Calculated properties

A nitrogen-for-selenium substitution in zincblende zinc monoselenide (F4̄3m, cubic) (charge -1, Td symmetry) was studied in HSE06 at r2SCAN's lattice, where its mean distance from N to 4 Zn neighbours (for the defect's N, 64-site cell, one k-point) equals 1.968 Å.

Within LAK on r2SCAN geometries, an O atom (bonded to 3 In and 1 Zn; 3.50 Å from the defect) at an O vacancy (charge 0; the missing O was bonded to 2 In and 2 Ga; nearest metals In at 1.9 Å, Ga at 2.1 Å, Ga at 2.2 Å, In at 2.4 Å and Zn at 2.9 Å) in amorphous In-Ga-Zn oxide (In:Ga:Zn = 2:1:2) (remark: such values missed their lab check; a learned potential made the glass; it may ionize in a larger cell) is found to have a quadrupole coupling C_Q of ¹⁷O of -3.38 MHz.

Within ωB97M-V/C-PCM//B3LYP-D4, Si(OH)₃-OH + OH⁻ in water (Si-O bond cleavage) (1 further explicit water, etchant at 1 mol/L, associative path) (remark: this method missed its lab check; the change with temperature is unreliable; with so few waters the barrier may be far off) is found to have a log10 of the Eyring rate per bond in s⁻¹ (80 °C, 1 mol/L of etchant) of 6.4.

Within harmonic transition-state theory on rev-vdW-DF2, the surface reaction Al(CH₃CH(CH₂)CH₃)3(ads) + RuCl₂(CO)₃(ads) → Al(CH₃CH(CH₂)CH₃)3Cl(ads) + RuCl(CO)₃(ads) on Al/Ru-terminated RuAl(110) (remark: this method missed its lab check on barriers; close to its periodic image, so may depend on the cell's size; a much lower path may exist; only an estimate, as no saddle converged) is found to have a log10 of the forward rate constant in s⁻¹ (200 °C, per site at unit coverages) of -21.9, a log10 of the forward rate constant in s⁻¹ (300 °C, per site at unit coverages) of -15.7, a log10 of the forward rate constant in s⁻¹ (400 °C, per site at unit coverages) of -11.3 and a log10 of the backward rate constant in s⁻¹ (300 °C, per site at unit coverages) of -13.8.

Within DFT (r2SCAN), Ag interstitial at the perfect screw dislocation in CdTe (cadmium(II) telluride) (F4̄3m, cubic) (Burgers vector 1/2⟨110⟩, line along ⟨110⟩, core structure: shuffle set, in the middle of a six-membered ring, one defect per 18.5 Å of line) (remark: this method missed its lab check in Si; the core shifts or is rebuilt, so it depends on the defects' spacing) is found to have a binding energy to the dislocation (positive if they attract, charge +1) of 0.47 eV.

An iron-for-indium substitution in bixbyite diindium trioxide (S6-symmetric In site, charge +1, 4 unpaired electrons, no free-carrier scattering, 1e20 defects/cm³) was studied in PBEsol (partly with r2SCAN force constants) + T-matrix and Boltzmann transport (remark: the same calculation in r2SCAN missed its lab check on dopants that give free carriers; the defect's scattering is probably a little low; leaves out scattering by the defect's spin or reorientation; the change in the bonds probably reaches beyond the atoms calculated), where its lattice thermal conductivity at 300 K (with only the defect's force-constant change) equals 11.2 W/(m K).

O_i near the a-SiO₂/a-InGaZnO₄ interface (5.7 Å into the amorphous InGaZnO4 from interface 1, bonded to 1 In + 1 O + 1 Zn at charge +2, bonded to 2 Ga + 1 In + 1 Zn at charge -2, Fermi level at the VBM of amorphous InGaZnO4, against O2 molecules) was studied in hybrid DFT (HSE06) (remark: one site in one model; the defect moves or rebonds away from this site; not checked against measurements), where its formation energy (charge 0) equals 1.29 eV and its formation energy (charge -1) equals 3.73 eV.

A Zn atom (bonded to 4 O; 3.85 Å from the defect) at interstitial H (charge -1; as H on metal; nearest metals Ga at 1.5 Å, Ga at 2.6 Å, Ga at 2.8 Å, Ga at 3.4 Å and Zn at 3.4 Å) in amorphous In-Ga-Zn-O (In:Ga:Zn = 1:2:1) was studied in DFT (r2SCAN) (remark: such values missed their lab check; a learned potential made the glass; usually not the lowest form at this charge; includes a lasting rearrangement of the glass), where its quadrupole coupling C_Q of ⁶⁷Zn equals 35.1 MHz and its field-gradient asymmetry η equals 0.14.

Within DD-PBE0 on HSE06 geometries, Al on Hf's site next to Y on Hf's site in HfZrO4 (Pc) (polar orthorhombic phase, Hf and Zr in alternate (001) planes, charge -1, spin 1/2, about C1 symmetry, nucleus: Al with 6 O at 1.90 to 2.01 Å, part of the defect, 1.9 Å from the atom with the most spin) (remark: this charge is never the stable one) is found to have a quadrupole coupling eQVzz/h of ²⁷Al of -4.13 MHz and a net spin on the atom (in its Voronoi cell) of -0.010 electrons.

gaseous InCp3 (name: tris(cyclopentadienyl)indium) was studied in binary-encounter-Bethe (BEB) theory on G0W0 levels//ωB97X-D3(BJ) (remark: this method missed its lab check), where its peak total electron-impact ionization cross section equals 41.8 Å².

Within DFT (r2SCAN), I at a vacancy trap site in Mo (molybdenum) (Im3̄m, cubic) (I next to 14 Mo) (remark: not checked against measurements; the small cell strains the interstitial, raising its energy) is found to have a binding energy of interstitial I to the vacancy (positive if they attract, without zero-point energy) of 10.53 eV and a binding energy of interstitial I to the vacancy (positive if they attract, with zero-point energy) of 10.54 eV.

Within hybrid DFT (HSE06), Ga vacancy near the pseudomorphic Al₀.₅Ga₀.₅N/GaN(0001) interface (6.2 Å into the GaN from interface 1, the Ga face, (0001), of GaN against Al0.5Ga0.5N, at a site bonded to 4 N) (remark: one site in one model) is found to have a net spin moment (charge state -2) of 1 μB, a shortest distance across the vacancy, N-N (charge state -2) of 3.47 Å and a largest Hirshfeld spin of one atom, on N (charge state -2) of 0.74 μB.

Within PBEsol on r2SCAN+rVV10 geometries, a free-standing α-Ga₂O₃(101̄0) thin film (corundum, R3̄c, 9 cation layers) (indexed on a 5.0 × 5.0 × 13.4 Å cell, bare) (remark: not checked against measurements) is found to have a surface energy (mean of both faces) of 1.6 J/m², an energy relative to the bulk β (C2/m) phase of 397.7 meV per cation, an energy of the crystal that it was cut from relative to the bulk β (C2/m) phase of 24.7 meV per cation and a magnitude of the difference between its faces' vacuum levels of 0.02 eV.

Within ωB97M-V/SMD//B3LYP-D4, the aqueous oxidation of the Ge-Si bond of GeH2(OH)-SiH3 (a cluster model of SiGe) by ClO⁻ (3 further explicit waters, etchant at 1 mol/L, multistep oxidation) (remark: this method missed its lab check) is found to have an electronic energy of the reactant complex relative to the separated reactants of -41.8 kJ/mol, an electronic energy of the intermediate relative to the separated reactants (adduct) of -36.5 kJ/mol, an electronic energy of the second transition state relative to the separated reactants (Si-O forms, Ge-Si breaks and O-Cl breaks) of -22.8 kJ/mol and an electronic energy of the product complex relative to the separated reactants of -489.7 kJ/mol.

an O vacancy near the interface of amorphous HfO2 on monolayer MoS2 (6.1 Å into the amorphous HfO2 from interface 1, total charge +2, reaction: H in the O vacancy + H on a nearby anion → the vacancy + H2) was studied in HSE06+D3(BJ) (remark: one path at one site in one model; the reactants have a lower arrangement; not checked against measurements), where its forward barrier equals 0.40 eV.

migration of the O atom deeper into NbSi₂ at its Si-terminated (101̄2) surface (the most weakly bound atom of an adsorbed layer of 9.8 O atoms/nm² (10 per cell), with the others left on the surface, from its most stable site on the surface to that up to 2.15 Å deep) was studied in rev-vdW-DF2 + harmonic transition-state theory (remark: not checked against measurements; the layer reconstructs the surface, and other reconstructions may be lower; metastable, as a structure with one of the layer's atoms under the surface lies lower; the saddle leads to a state with another adatom moved), where its log10 of the rate constant in s⁻¹ (200 °C) equals -11.3, its log10 of the rate constant in s⁻¹ (300 °C) equals -7.1 and its log10 of the rate constant in s⁻¹ (400 °C) equals -4.1.